Σ = 9 (221) coincidence site lattice boundary in pure copper / LDA (VASP, on a learned potential's structure) / GB energy: 0.953 J/m2